Within PBEsol, Lu1 Nb1 O4 (C2/m) (remark: doubtful) is found to have a Tr(κL)/3 at room temperature of 6.152 W m⁻¹ K⁻¹ and a κl,avg (300 K, no isotope scattering) of 6.155 W m⁻¹ K⁻¹.